## AgIr5S8 (No. 216)
r²SCAN results
total magnetic moment per atom: 0.14 μB/atom

## NaCl-type neptunium monobismuthide
r2SCAN+rVV10 results
total magnetic moment per atom: 2.00 μB/atom

## K2Ce2PuS6 (No. 12)
r2SCAN+rVV10 results
total magnetic moment per atom: 0.55 μB/atom

## K2U3SnS8 (R3m)
r2SCAN+rVV10 results
total magnetic moment per atom: 0.43 μB/atom